When an isolated system of one neutral germanium atom and one neutral zirconium atom (lowest electronic state found, head-on collision, by centre-of-mass energy) is calculated with scalar-relativistic r²SCAN (remark: not checked against measurements; r2SCAN's free Zr atom has a configuration that isn't the lowest in CCSD(T)), the distance of closest approach (at 1 eV) is 1.865 Å, the distance of closest approach (at 3 eV) is 1.779 Å, the distance of closest approach (at 10 eV) is 1.603 Å, the distance of closest approach (at 30 eV) is 1.371 Å and the distance of closest approach (at 100 eV) is 1.093 Å.